First-principles data

Crystal	Symmetry	System	Functional	Remark	Volume per atom [A^3/atom]
GaAlSb2	P3m1	-1% uniaxial strain along [0001]	PET-OMAD-S+D3(BJ) (machine-learned potential)	-	27.7
TiAs	P63/mmc	-	PET-MAD-S 1.6 (machine-learned potential)	-	17.3
TaRuCu₂	I4/mmm	-	r2SCAN meta-GGA	-	13.5
Sc₆Cr₂InS₃	C2/m	-	MACE-MPA-0 (machine-learned potential)	not the ground state	20.3
K₄Na₂AsP	P6̄m2	-	r2SCAN+rVV10	-	30.7
2H-YCuO₂	-	-1.6% (101̄0) biaxial strain	DFT (PBEsol)	-	14.8
Zr₆Ni₂ON	C2/m	-	MS-B86bl	-	16.1
EuNi₃	R3̄m	-	SevenNet-0 (machine-learned potential)	-	17.1
CsCu₃S₂	P3̄m1	-	PBEsol+D3(BJ)	-	24.1
Ta₂Ir	I4/mmm	-	DFT-LDA	-	16.1
In₇NAs₆	R3	-	r2SCAN meta-GGA	-	26.2
CaTlSbBr2Cl4	C2	-3% uniaxial strain along [001]	MACE-MPA-0 (machine-learned potential)	-	36.0